When the cadmium interstitial in silicon-I (charge +1, spin 1/2, about Td symmetry, nucleus: Si with 4 Si at 2.36 Å, 7.08 Å from the atom with the most spin, mean of 4 alike) is calculated with r2SCAN on HSE06 geometries (remark: this charge is never the stable one; probably depends on the cell's size), the net spin on the atom (in its Voronoi cell) is 0.001 electrons. When an oxygen vacancy in tetragonal rutile stannic oxide (charge +1, spin 1/2, about C2v symmetry, nucleus: Sn with 6 O at 2.05 to 2.09 Å, 4.82 Å from the atom with the most spin, mean of 4 alike) is calculated with HSE06, the net spin on the atom (in its Voronoi cell) is 0.002 electrons and the net s spin on the atom (in its PAW sphere) is 0.003 electrons. We ran r2SCAN on HSE06 geometries on an oxygen vacancy paired with a silicon substitutional on hafnium in monoclinic hafnium dioxide (P21/c, #14) (charge +1, spin 1/2, on the O site with 3 Hf at a mean 2.08 Å, about C1 symmetry, nucleus: Si with 4 O at 1.67 to 1.72 Å, part of the defect, 3.33 Å from the atom with the most spin) (remark: this charge is never the stable one) and found that its net spin on the atom (in its Voronoi cell) is 0.011 electrons. We ran r2SCAN on HSE06 geometries on As on Si's site next to interstitial H in 4H-SiC (P63mc) (4H polytype, charge +1, spin 1/2, on the quasi-cubic site of Si, about Cs symmetry, nucleus: C with 1 H at 1.13 Å and 3 Si at 1.87 to 1.88 Å, 2.38 Å from the atom with the most spin) (remark: this charge is never the stable one) and found that its net spin on the atom (in its Voronoi cell) is 0.064 electrons. We ran DD-PBE0 on HSE06 geometries on a vacancy of O next to a vacancy of O in monoclinic ZrO2 (P21/c) (charge +1, spin 1/2, on the O site with 4 Zr at a mean 2.21 Å and the O site with 3 Zr at a mean 2.09 Å, about C1 symmetry, nucleus: Zr with 7 O at 2.06 to 2.27 Å, 3.41 Å from the atom with the most spin) and found that its net spin on the atom (in its Voronoi cell) is 0.005 electrons. We ran PBEsol on HSE06 geometries on a vacancy in diamond-cubic germanium (at the measured lattice, charge -3, spin 1/2, about C1 symmetry, nucleus: Ge with 4 Ge at 2.45 to 2.48 Å, 7.53 Å from the atom with the most spin) (remark: probably depends on the cell's size; sensitive to the k-mesh) and found that its net spin on the atom (in its Voronoi cell) is 0.026 electrons. When Cu on Ti's site in rutile TiO2 (P42/mnm) (charge 0, spin 3/2, about C1 symmetry, nucleus: Ti with 6 O at 1.88 to 2.10 Å, 3.49 Å from the atom with the most spin) is calculated with DD-PBE0 on HSE06 geometries (remark: a lower, rearranged state exists), the net spin on the atom (in its Voronoi cell) is 0.001 electrons. When a silicon-on-nitrogen antisite in beta-silicon nitride (charge +2, spin 1/2, on the N site with 3 Si at a mean 1.73 Å, about C1 symmetry, nucleus: Si with 4 N at 1.71 to 1.87 Å, 2.91 Å from the atom with the most spin) is calculated with DD-PBE0 on HSE06 geometries, the net spin on the atom (in its Voronoi cell) is 0.006 electrons. We ran DD-PBE0 on HSE06 geometries on a magnesium substitutional on silicon paired with a carbon substitutional on oxygen in quartz (silicon dioxide) (P3221, #154) (charge -1, spin 1/2, about C1 symmetry, nucleus: Si with 3 O at 1.63 to 1.65 Å and 1 C at 1.79 Å, 1.79 Å from the atom with the most spin) and found that its net spin on the atom (in its Voronoi cell) is 0.054 electrons. We ran PBEsol on HSE06 geometries on a germanium vacancy in zinc-blende SiGe (F-43m, #216) (an ordered alloy, charge -1, spin 1/2, about Cs symmetry, nucleus: Ge with 4 Si at 2.40 to 2.47 Å, 5.62 Å from the atom with the most spin) (remark: a lower, rearranged state exists; the state is in doubt; the ground state is unsure) and found that its net spin on the atom (in its Voronoi cell) is 0.050 electrons. We ran r2SCAN on HSE06 geometries on Si on In's site next to interstitial O in bixbyite In2O3 (Ia-3) (charge +2, spin 1/2, on the In site with 6 O at a mean 2.19 Å, about C1 symmetry, nucleus: O with 1 O at 1.32 Å and 1 Si at 1.87 Å, part of the defect and with the most spin) and found that its net spin on the atom (in its Voronoi cell) is 0.464 electrons. We ran r2SCAN on HSE06 geometries on the nitrogen–vacancy centre in cubic diamond (carbon) (charge -2, spin 1/2, about Cs symmetry, nucleus: C with 4 C at 1.53 to 1.55 Å, 2.45 Å from the atom with the most spin, mean of 2 alike, the higher in isotropic coupling's size of 2 such) and found that its net spin on the atom (in its Voronoi cell) is 0.021 electrons.